DFT results

formula, space group, functional, remark, lowest optical phonon at the zone centre (negative if imaginary) [cm⁻¹]
monoclinic Nb3Mo4, No. 12, PET-MAD-S 1.6 (machine-learned potential), -, 91.12
hexagonal W2AlN, No. 194, PET-MAD-S 1.6 (machine-learned potential), -, 51.96
orthorhombic Ta3Nb, No. 65, DFT (PBE), -, 61.80
orthorhombic Fe3Co2Pd, No. 65, MACE-MPA-0 (machine-learned potential), doubtful: it relaxed to a cell whose proportions differ from the given one's by over 8%, 78.20
monoclinic PdAuSn6Bi2, No. 3, PET-MAD-S 1.6 (machine-learned potential), -, 32.49
rhombohedral Ti2Pt2GeSi, No. 160, PET-OMat-S (machine-learned potential), -, 80.61
rhombohedral ZnSiN2, No. 160, PET-OMAD-S (machine-learned potential), -, 173.0
VTiTaC3, I4mm, PET-OMAD-S (machine-learned potential), -, 164.8
monoclinic CoCu, No. 12, MEAM (force field), -, 145.3
trigonal NiCuAl, No. 156, DFT (PBE), -, 105.0
tetragonal MnGaSn, No. 129, MACE-MPA-0 (machine-learned potential), -, 75.24
orthorhombic WRuO4, No. 65, PET-OMAD-S (machine-learned potential), -, 59.47
trigonal SnGe2SeTe2, No. 156, PET-MAD-S 1.6 (machine-learned potential), -, 45.66
tetragonal GdYN2, No. 123, MACE-MPA-0 (machine-learned potential), -, 129.2
orthorhombic NbMn, No. 65, PET-OMat-S (machine-learned potential), -, 195.3
monoclinic Pt2GeSi, No. 11, MACE-MPA-0 (machine-learned potential), -, 29.88
monoclinic In3Al2PAs4, No. 8, DFT (PBE), -, 49.85
chalcopyrite LiGaSe2, -, DFT (PBEsol), -, 64.93
trigonal Cd2HgS2Te, No. 156, PET-OMAD-S (machine-learned potential), -, 22.00
trigonal FeCoNi, No. 156, EAM (force field), -, 114.9
trigonal AuCuSb2, No. 164, PET-OMat-S (machine-learned potential), -, 65.06
orthorhombic Ta2VSi6, No. 21, PET-MAD-S 1.6 (machine-learned potential), -, 127.8
orthorhombic TaNbAsP, No. 44, DFT (PBEsol), -, 158.2
orthorhombic W2MoSi6, No. 71, PET-OMat-S (machine-learned potential), -, 130.3
tetragonal Nb2VCN2, No. 139, PET-OMat-S (machine-learned potential), -, 59.86
orthorhombic CuSn4, No. 68, MACE-MPA-0 (machine-learned potential), -, 23.89
orthorhombic InGa2Al2As5, No. 44, PET-OMAD-S (machine-learned potential), -, 46.89
monoclinic TiTaGe2Si2, No. 5, PET-OMat-S (machine-learned potential), -, 115.7
orthorhombic VNbSe4, No. 65, MACE-MPA-0 (machine-learned potential), -, 22.24
monoclinic SnGeSb2Te5, No. 8, MACE-MPA-0 (machine-learned potential), -, -77.95
rhombohedral ScNbC2, No. 166, PET-OMat-S (machine-learned potential), -, 182.6
monoclinic Ga2AlNP2, No. 8, PET-MAD-S 1.6 (machine-learned potential), -, 119.9